According to MACE-MPA-0 (machine-learned potential), Ta4CoNiAl6 (P2/m) has a mean atomic volume of 14.8 Å³ per atom.
At the SevenNet-l3i5 (machine-learned potential) level, LaNbPO (P4/nmm) shows a mean atomic volume of 19.2 Å³ per atom.